Simulation summary

crystal, symmetry, system, method, result, experiment
Sn2Te, Cmcm, -, r2SCAN+rVV10, density 5.587 g/cm³; nearest-neighbor distance averaged over all atoms 2.802 Å; a 4.691 Å; cell parameter along the b axis 21.12 Å; c lattice constant 4.380 Å; average distance from the Sn site to its 4 nearest neighbors 2.820 Å, -
MgNbVO6, Cm, -, HSE06, density 4.168 g/cm³; nearest-neighbor distance averaged over all atoms 1.797 Å; a 9.505 Å; cell parameter along the b axis 3.613 Å; c lattice constant 6.699 Å; β (conventional cell) 113.8 deg, -
c-zirconium dioxide, -, -, r2SCAN, density 6.200 g/cm³; nearest-neighbor distance averaged over all atoms 2.205 Å; a 5.092 Å; average distance from the Zr site to its 6 nearest neighbors 2.205 Å, "density 5.89 g/cm³ (cubic, single crystal, synthetic gem cubic zirconia), a = 5.11 Å (cubic)"
AgYF4, P4/mmm, -, HSE06, density 5.211 g/cm³; nearest-neighbor distance averaged over all atoms 2.334 Å; a 3.828 Å; c lattice constant 5.933 Å; average distance from the Y site to its 8 nearest neighbors 2.287 Å, -
Ta7TiAu4, I4mm, -, r2SCAN, density 16.53 g/cm³; nearest-neighbor distance averaged over all atoms 2.820 Å; a 4.755 Å; c lattice constant 18.68 Å; average distance from the Ti site to its 14 nearest neighbors 3.039 Å, -
TaNbC2, P-3m1, -, r2SCAN, density 9.416 g/cm³; nearest-neighbor distance averaged over all atoms 2.140 Å; a 3.706 Å; c lattice constant 8.835 Å; average distance from the C site to its 4 nearest neighbors 2.154 Å, -
Cs2BaCd2Se4, C2/m, -, HSE06, density 4.816 g/cm³; nearest-neighbor distance averaged over all atoms 2.950 Å; a 17.51 Å; cell parameter along the b axis 4.544 Å; c lattice constant 8.737 Å; β (conventional cell) 110.5 deg, -
La2Rh4IrAs3, P-4m2, -, PBEsol, density 10.09 g/cm³; nearest-neighbor distance averaged over all atoms 2.612 Å; a 4.250 Å; c lattice constant 10.07 Å; average distance from the Ir site to its 4 nearest neighbors 2.483 Å, -
MgInSnSb, P4mm, -, PBEsol, density 6.295 g/cm³; nearest-neighbor distance averaged over all atoms 3.163 Å; a 3.263 Å; c lattice constant 9.404 Å; average distance from the Sb site to its 12 nearest neighbors 3.284 Å, -
ZrTi3Bi2P2, P3m1, -, r2SCAN, density 7.566 g/cm³; nearest-neighbor distance averaged over all atoms 2.589 Å; a 3.728 Å; c lattice constant 13.03 Å; average distance from the Zr site to its 3 nearest neighbors 2.577 Å, -
Sc3Zn4, I4/mmm, -, r2SCAN, density 5.253 g/cm³; nearest-neighbor distance averaged over all atoms 2.758 Å; a 3.059 Å; c lattice constant 26.78 Å; mean distance between the Zn site and its first-shell neighbors 2.918 Å, -
Zr3S2Te2Se2, P1, "P1-ordered, unlike-pair fraction 60%", r2SCAN+D3(BJ), density 5.125 g/cm³; nearest-neighbor distance averaged over all atoms 2.658 Å; a 6.607 Å; cell parameter along the b axis 7.484 Å; c lattice constant 9.985 Å, -
Ta8Ni3Pt, I4/m, -, r2SCAN, density 15.73 g/cm³; nearest-neighbor distance averaged over all atoms 2.545 Å; a 8.836 Å; c lattice constant 9.836 Å, -
NbVNi8, Pmmm, -, r2SCAN, density 8.951 g/cm³; nearest-neighbor distance averaged over all atoms 2.453 Å; a 2.537 Å; cell parameter along the b axis 3.524 Å; c lattice constant 12.73 Å; average distance from the Nb site to its 12 nearest neighbors 2.615 Å, -
CsNbS2, P-6m2, -, HSE06, density 5.431 g/cm³; nearest-neighbor distance averaged over all atoms 2.728 Å; a 3.505 Å; c lattice constant 8.334 Å; average distance from the Cs site to its 14 nearest neighbors 3.530 Å, -
Rb2Ag2ZrSe4, C222, -, HSE06, density 4.712 g/cm³; nearest-neighbor distance averaged over all atoms 2.819 Å; a 6.306 Å; cell parameter along the b axis 14.12 Å; c lattice constant 6.284 Å; average distance from the Zr site to its 4 nearest neighbors 2.540 Å, -
Ge2Mg3ZnO6, P4mm, -, r2SCAN+rVV10, density 3.738 g/cm³; nearest-neighbor distance averaged over all atoms 1.987 Å; a 3.840 Å; c lattice constant 11.43 Å; average distance from the Mg site to its 4 nearest neighbors 1.965 Å, -
Nb4Ti4Ru4Al3Ga, P-43m, -, r2SCAN, density 7.444 g/cm³; nearest-neighbor distance averaged over all atoms 2.711 Å; a 6.295 Å; average distance from the Ti site to its 8 nearest neighbors 2.726 Å, -
Ni3GaVSe8, R3m, -, PBEsol, density 6.328 g/cm³; nearest-neighbor distance averaged over all atoms 2.361 Å; a 7.138 Å; c lattice constant 16.56 Å; average distance from the Ni site to its 6 nearest neighbors 2.428 Å, -
La2S2Te, Immm, -, r2SCAN, density 4.320 g/cm³; nearest-neighbor distance averaged over all atoms 2.944 Å; a 4.508 Å; cell parameter along the b axis 5.521 Å; c lattice constant 14.51 Å; average distance from the La site to its 6 nearest neighbors 2.999 Å, -
Ta2Re2S6TeSe, Cm, -, r2SCAN, density 7.333 g/cm³; nearest-neighbor distance averaged over all atoms 2.444 Å; a 11.80 Å; cell parameter along the b axis 6.503 Å; c lattice constant 8.874 Å; β (conventional cell) 131.1 deg, -
Nb3Ru2Mo3, Immm, -, r2SCAN, density 9.989 g/cm³; nearest-neighbor distance averaged over all atoms 2.678 Å; a 3.167 Å; cell parameter along the b axis 4.505 Å; c lattice constant 17.91 Å; average distance from the Ru site to its 14 nearest neighbors 2.899 Å, -
AuTl, Pnma, -, r2SCAN, density 13.88 g/cm³; nearest-neighbor distance averaged over all atoms 2.896 Å; a 8.159 Å; cell parameter along the b axis 4.031 Å; c lattice constant 5.842 Å; mean distance between the Tl site and its first-shell neighbors 3.114 Å, -
Ti2MoS2Se4, P3m1, -, r2SCAN+rVV10, density 4.923 g/cm³; nearest-neighbor distance averaged over all atoms 2.511 Å; a 3.368 Å; c lattice constant 19.63 Å; average distance from the Ti site to its 6 nearest neighbors 2.539 Å, -
kesterite-type copper zinc silicon sulfide, -, -, r2SCAN, density 4.043 g/cm³; nearest-neighbor distance averaged over all atoms 2.208 Å; a 5.262 Å; c lattice constant 10.35 Å; average distance from the Si site to its 4 nearest neighbors 2.148 Å, "Cu2ZnSiS4 (wurtz-stannite, Pmn21): density 3.968 g/cm³ (300 K, X-ray)"
WTa3S7Te, Pm, -, r2SCAN+rVV10, density 7.333 g/cm³; nearest-neighbor distance averaged over all atoms 2.470 Å; a 5.777 Å; cell parameter along the b axis 3.336 Å; c lattice constant 12.67 Å; β (conventional cell) 90.30 deg, -
K2Au2HfTe4, C222, -, HSE06, density 6.557 g/cm³; nearest-neighbor distance averaged over all atoms 2.973 Å; a 6.160 Å; cell parameter along the b axis 15.07 Å; c lattice constant 6.336 Å; average distance from the Hf site to its 4 nearest neighbors 2.727 Å, -
CaLaAuGa, F-43m, -, PBEsol, density 7.492 g/cm³; nearest-neighbor distance averaged over all atoms 3.177 Å; a 7.338 Å; average distance from the Ga site to its 8 nearest neighbors 3.177 Å, -
Au3InSn2, P6/mmm, -, PBEsol, density 11.12 g/cm³; nearest-neighbor distance averaged over all atoms 2.905 Å; a 5.746 Å; c lattice constant 4.926 Å; average distance from the Au site to its 10 nearest neighbors 2.912 Å, -
HfVNi4, Pmmn, -, r2SCAN, density 10.19 g/cm³; nearest-neighbor distance averaged over all atoms 2.473 Å; a 3.106 Å; cell parameter along the b axis 7.827 Å; c lattice constant 6.225 Å; average distance from the Hf site to its 12 nearest neighbors 2.723 Å, -
Re3Ge, Pm-3n, -, PBEsol, density 18.02 g/cm³; nearest-neighbor distance averaged over all atoms 2.513 Å; a 4.882 Å; average distance from the Re site to its 14 nearest neighbors 2.837 Å, -
InGa2AlP4, P-42m, -, HSE06, density 3.893 g/cm³; nearest-neighbor distance averaged over all atoms 2.396 Å; a 5.565 Å; c lattice constant 5.581 Å; average distance from the P site to its 4 nearest neighbors 2.413 Å, -